* monoclinic Y₅Sc in No. 8: r2SCAN calculated VBM–CBM gap 0.00 eV
* tetragonal SrGaCmO₄ in No. 107: r2SCAN electron effective mass for density of states calculations 1.0 m_e, conduction-band effective DOS at 300 K 2.6e+19 per cm³, CB1–CB2 separation within the CBM spin channel 0.36 eV, hole effective mass mh* 2.4 m_e, mdh* 5.5 m_e, effective density of states in the valence band at 300 K 3.2e+20 per cm³
* monoclinic C₁₈H₁₄ClNO₃ in No. 4: r²SCAN+rVV10 average Bader volume of C 9.5 Å^3, average Bader volume of H 6.5 Å^3, average Bader volume of O 16.9 Å^3, average Bader volume of N 12.2 Å^3, average Bader volume of Cl 29.4 Å^3
* orthorhombic Ti₂VAl₃ in No. 65: r2SCAN density of states at the Fermi level 0.47 per eV per atom